Computed values

PBEsol at r2SCAN's lattice run on α-quartz SiO2 in P3_221, no. 154, Sn-on-Si substitution paired with a H interstitial defect, defect charge -1, C1 point symmetry finished: H–O bond length at the defect (72-site supercell, single k-point) = 1.016 angstrom, H···O distance from the defect's H to the nearest acceptor it faces (72-site supercell, single k-point) = 1.476 angstrom